[r²SCAN] Ca₂Pb₃O₈ (calcium lead oxide) [#12]: hole mass in the heaviest direction = 23.42 mₑ, holes' distance to the next band at their edge = 0.12 eV, holes' least distance to the next band, among the states near their edge = 0.03 eV, distance from the holes' edge to the other spin's = 0.00 eV